Task: estimate the HSEsol result for a Ti(i)⁰ center in TiZr2NaF11 (C2/m, monoclinic) (30-site supercell) (remark: doubtful: a hybrid seldom loses a moment, so this one has probably kept a false state from its start).
Answer: calculated widest gap near the Fermi level 4.952 eV, calculated gap between filled and empty levels 0.725 eV, net spin moment of the cell 0.000 μB and largest spin moment on one atom 1.673 μB

Q: What does HSE06 give for a Cr(V) center in VNb7 (I4/mmm, tetragonal) (substituted fraction x = 1/4)?
A: The substitution energy is 1.2 eV.

Task: estimate the LDA result for the (100) surface of Ir8Cu (I4/mmm) (16.2 Å film) (remark: doubtful: it includes the strain energy of another functional's geometry).
Answer: surface energy 4.0 J/m²

Q: What does MACE-MPA-0 (machine-learned potential) give for a Ba(Sr) center in PtMg11Sr (C2/m, monoclinic) (substituted fraction x = 1/4)?
A: The substitution energy is 0.0 eV.

Task: estimate the HSE06 result for La3CSb (P63/mmc).
Answer: density of states within about 0.2 eV of the Fermi level 0.800 states/eV per atom

Q: What does r²SCAN give for BiSc4TeSe2 (I-4m2, tetragonal)?
A: The density of states within about 0.4 eV of the Fermi level is 0.586 states/eV per atom and the energy of mixing from Sc4BiTe3 and Sc4BiSe3 in the I4/mmm structure is 10.72 meV/atom.

Q: What does LDA give for a Fe(V) center in Cr3Si-type AuV3 (substituted fraction x = 1/24)?
A: The density of states within about 0.4 eV of the Fermi level is 1.377 states/eV per atom, the spin polarisation near the Fermi level is -2.15 % and the largest spin moment on one atom is 1.220 μB.

Q: What does r2SCAN+rVV10 give for a (001)-oriented surface of B19 IrW (Pmma, orthorhombic) (19.2 Å thick film)?
A: The density of states within about 0.2 eV of the Fermi level is 0.701 states/eV per atom.